Calculated properties

With hybrid DFT (HSE06), we obtain for BrI3LiMnNa [P1, no. 1] a mean atomic volume of 40.3 Å³/atom.

Calculations on Ag2SSe4Sr2Zr [Cm, no. 8] with hybrid DFT (HSE06) yield a mean atomic volume of 24.9 Å³/atom.

With PET-OMat-S (machine-learned potential), we obtain for the gallium carbide Ga4C3 [C2/m, no. 12] a mean atomic volume of 12.7 Å³/atom.

Calculations on AgB2C8CuN8 [F-43m, no. 216] with SevenNet-l3i5 (machine-learned potential) yield a mean atomic volume of 17.5 Å³/atom.

With PET-MAD-S 1.6 (machine-learned potential), we obtain for the sodium lithium zinc selenide NaLiZnSe2 [C2/m, no. 12] a mean atomic volume of 22.2 Å³/atom.

With DFT (PBEsol), we obtain for PSeSiTeY4 [P2/m, no. 10] a mean atomic volume of 24.4 Å³/atom.

With PET-OMat-S (machine-learned potential), we obtain for CoPd2Al3 [P4/mmm] a mean atomic volume of 13.6 Å³/atom.

With DFT (r2SCAN), we obtain for GeSc2Te [P63/mmc, no. 194] a mean atomic volume of 23.5 Å³/atom.

With HSE06+D3, we obtain for BrCl3Ta [C2/m, no. 12] a mean atomic volume of 27.2 Å³/atom.

With DFT (r2SCAN), we obtain for Zr2Mo3Ge4 [P21/c] a mean atomic volume of 16.6 Å³/atom.

Calculations on intermetallic V6Au [R-3, no. 148] with DFT (r2SCAN) yield a mean atomic volume of 13.8 Å³/atom.

With r²SCAN+D3(BJ)-ATM, we obtain for the scandium oxide ScO [R-3m, no. 166] a mean atomic volume of 14.1 Å³/atom.

Calculations on Pd6Au5Al [Immm] with MACE-MPA-0 (machine-learned potential) yield a mean atomic volume of 16.4 Å³/atom.

Calculations on intermetallic HfAuZn4 [P6/mmm, no. 191] with DFT (PBEsol) yield a mean atomic volume of 15.5 Å³/atom.

Calculations on intermetallic Mg4Pt2Ag [R-3m, no. 166] with DFT (PBEsol) yield a mean atomic volume of 17.8 Å³/atom.

With DFT (PBEsol), we obtain for Ca2ScAg4Ge3 [P-4m2] a mean atomic volume of 20.5 Å³/atom.

Calculations on the bismuth lanthanum aluminum oxide Bi2LaAlO6 [R3, no. 146] with MACE-MPA-0 (machine-learned potential) yield a mean atomic volume of 14.8 Å³/atom.

With DFT (r2SCAN), we obtain for BaTiP2 [P4/nmm] a mean atomic volume of 25.6 Å³/atom.

With MACE-MPA-0 (machine-learned potential), we obtain for intermetallic Rh4Ni [R-3m, no. 166] a mean atomic volume of 13.7 Å³/atom.

With PET-MAD-S 1.6 (machine-learned potential), we obtain for the niobium carbide Nb3C [Pmmn, no. 59] a mean atomic volume of 15.4 Å³/atom.

Calculations on intermetallic Ta2Au [I4/mcm, no. 140] with DFT (r2SCAN) yield a mean atomic volume of 18.2 Å³/atom.

Calculations on S3TeW2 [P2/m, no. 10] with rev-vdW-DF2 yield a mean atomic volume of 19.8 Å³/atom.

With PET-OMAD-S (machine-learned potential), we obtain for intermetallic Pd4Ag2Au [C2, no. 5] a mean atomic volume of 15.4 Å³/atom.

Calculations on intermetallic Co3Ru3Ni2Cu6 [Amm2, no. 38] with DFT (PBEsol) yield a mean atomic volume of 11.5 Å³/atom.

With hybrid DFT (HSE06), we obtain for lapieite (CuNiS3Sb) a mean atomic volume of 19.6 Å³/atom.

Calculations on the scandium tin sulfide Sc6Sn2S [P-3m1, no. 164] with MACE-MPA-0 (machine-learned potential) yield a mean atomic volume of 22.2 Å³/atom.

Calculations on intermetallic TiVRu4Ni2 [Cmmm, no. 65] with hybrid DFT (HSE06) yield a mean atomic volume of 12.7 Å³/atom.

Calculations on intermetallic LaCdGa3 [F222, no. 22] with DFT (PBEsol) (remark: doubtful: it relaxed to a cell whose proportions differ from the given one's by over 8%) yield a mean atomic volume of 20.8 Å³/atom.

With PET-OMAD-S (machine-learned potential), we obtain for the strontium aluminum gallium telluride Sr4AlGaTe8 [Pm, no. 6] a mean atomic volume of 32.3 Å³/atom.

Calculations on LaOBiS2 [P4/nmm] with r²SCAN+D3(BJ) yield a mean atomic volume of 22.7 Å³/atom.

Calculations on Be3S3TeZn [R3m, no. 160] with optPBE-vdW yield a mean atomic volume of 18.0 Å³/atom.

Calculations on BiSb3Se4Te2 [Cm, no. 8] with rev-vdW-DF2 yield a mean atomic volume of 29.4 Å³/atom.